At the r²SCAN level, Al substitutional for Cu at the θ-CuAl2 (211) twin boundary (copper site, 3.1 Å from the GB plane, single antisite in a boundary cell of 0.74 nm²) (remark: not checked against measurements) shows a segregation energy E_seg (zero: solute substituting in bulk CuAl2, negative: bound) of 0.30 eV.